First-principles data

the reaction Ru(dmpd)2* → Ru(dmpd)* + dmpd* on Ru(0001) (dmpd: 2,4-dimethylpentadienyl) was studied in harmonic transition-state theory on r2SCAN+rVV10//rev-vdW-DF2 (remark: the same calculation in rev-vdW-DF2 missed its lab check on barriers; the path may rise further; only an estimate, as no saddle converged), where its log10 of the forward rate constant in s⁻¹ (200 °C) equals 9.7, its log10 of the forward rate constant in s⁻¹ (300 °C) equals 10.1, its log10 of the forward rate constant in s⁻¹ (400 °C) equals 10.4 and its log10 of the backward rate constant in s⁻¹ (300 °C, per site at unit coverages) equals -19.8.
scission of surface-bound CF2C(O)O into surface-bound CF2 and CO2 on Rh(100) was studied in harmonic transition-state theory on RPBE//rev-vdW-DF2, where its log10 of the forward rate constant in s⁻¹ (200 °C) equals 5.1, its log10 of the forward rate constant in s⁻¹ (300 °C) equals 6.6, its log10 of the forward rate constant in s⁻¹ (400 °C) equals 7.6 and its log10 of the backward rate constant in s⁻¹ (300 °C, per site at unit coverages) equals 2.1.
the reaction CH3OH* → CH3O* + H* on Ir(211) precovered with 1.8 CH2CHCH2 per nm² (1.09 nm² cell) was studied in harmonic transition-state theory on RPBE//rev-vdW-DF2, where its log10 of the forward rate constant in s⁻¹ (200 °C) equals 9.7, its log10 of the forward rate constant in s⁻¹ (300 °C) equals 10.2, its log10 of the forward rate constant in s⁻¹ (400 °C) equals 10.6 and its log10 of the backward rate constant in s⁻¹ (300 °C, per site at unit coverages) equals 3.4.
the reaction NiCp(NO)* → Ni(cyclo[CCHCHCHCH])(NO)* + H* on Ni/Si-terminated NiSi(111) precovered with 2.6 H per nm² (surface cell area 1.16 nm²) was studied in harmonic transition-state theory on RPBE//rev-vdW-DF2 (remark: the layer rearranges into a higher form than its reference, and a lower one may exist; may be too fast, as any rise to the separated fragments isn't counted), where its log10 of the forward rate constant in s⁻¹ (200 °C) equals -1.6, its log10 of the forward rate constant in s⁻¹ (300 °C) equals 1.0, its log10 of the forward rate constant in s⁻¹ (400 °C) equals 2.8 and its log10 of the reaction probability per collision from the gas (300 °C, if the layer doesn't block it) equals -12.8.
Within harmonic transition-state theory on rev-vdW-DF2, the reaction MoH2Cp2* → MoH2(cyclo[CCHCHCHCH])(Cp)* + H* on Mo(321) (remark: this method missed its lab check on barriers; an adsorbate's ring lies on the surface, and has nearly left its metal; it probably has a faster way to split) is found to have a log10 of the forward rate constant in s⁻¹ (200 °C) of 9.5, a log10 of the forward rate constant in s⁻¹ (300 °C) of 9.9, a log10 of the forward rate constant in s⁻¹ (400 °C) of 10.2 and a log10 of the backward rate constant in s⁻¹ (300 °C, per site at unit coverages) of -3.7.
Within harmonic transition-state theory on RPBE//rev-vdW-DF2, the reaction Ti(CH3NCH2)(N(CH3)2)2(Cp)* → Ti(N(CH3)2)2(Cp)* + CH3NCH2* on Si/Ti-terminated C54-TiSi2(131) (axes a < b < c) (remark: a bond is so stretched that an adsorbate may be little more than its pieces; the barrier may be too low, as DFT didn't follow the whole path; an earlier saddle may be higher) is found to have a log10 of the forward rate constant in s⁻¹ (200 °C) of 8.6, a log10 of the forward rate constant in s⁻¹ (300 °C) of 9.2 and a log10 of the forward rate constant in s⁻¹ (400 °C) of 9.7.
Within harmonic transition-state theory on RPBE//rev-vdW-DF2, Hf(NH3)I* → Hf(NH2)(HI)* on Hf/N-terminated HfN(100) (remark: probably too high; only an estimate, as no saddle converged; a reactant or product has no intact minimum) is found to have a log10 of the forward rate constant in s⁻¹ (200 °C) of 2.1, a log10 of the forward rate constant in s⁻¹ (300 °C) of 3.9 and a log10 of the forward rate constant in s⁻¹ (400 °C) of 5.2.